With LDA, we obtain for BeHgP (P6₃/mmc) a calculated band gap Eg of 0.00 eV.